DFT results

t-zirconium dioxide, Hf<sub>Zr</sub>
functional: DD-RSH-CAM
shortest Hf–O bond length, q = +2: 2.00 Å
Hf dopant offset from the lattice site at q = +2: 0.29 Å
shortest Hf–O bond length, q = 0: 2.07 Å
Hf dopant offset from the lattice site at q = 0: 0.00 Å

third transition state in the aqueous cleavage of the Ge-O bond of Ge(OH)F2-OGe(OH)3 (a cluster model of GeO2) by water, 3 further explicit waters, in pure water, associative path; at this point: H transfer
functional: B3LYP-D4/C-PCM
Ge(central)–O(leaving) bond length: 1.856 Å
absolute value of the imaginary frequency: 530 cm⁻¹